DFT-r2SCAN run on Ti5Ru3 [P4/mmm] finished: lowest q = 0 optical phonon frequency ν_opt (minus sign if imaginary) = 86.46 1/cm
PET-MAD-S 1.6+D3(BJ) (machine-learned potential) run on ordered Mg0.25Cd0.5Zn0.25Te [Pmm2] finished: lowest q = 0 optical phonon frequency ν_opt (minus sign if imaginary) = 35.93 1/cm, average lattice thermal conductivity at 300 K = 5.508 W/(m K), average lattice thermal conductivity of the isotopically pure crystal at 300 K = 5.635 W/(m K)
DFT-PBEsol run on ZrAlSe [P4/nmm] finished: lowest q = 0 optical phonon frequency ν_opt (minus sign if imaginary) = 95.35 1/cm
DFT-r2SCAN run on W2Co [I4/mcm] finished: lowest q = 0 optical phonon frequency ν_opt (minus sign if imaginary) = 37.10 1/cm